Computed values

Crystal	Space group	System	Method	Remark	Volume change per Cd atom (from the pure host) [Å³]
tungsten (W)	Im-3m, #229	ordered substitutional alloy with Cd occupying 1/16 of the W sites, charge-neutral W15Cd cell with Pm-3m symmetry	r2SCAN	good to about 1 Å³	2.9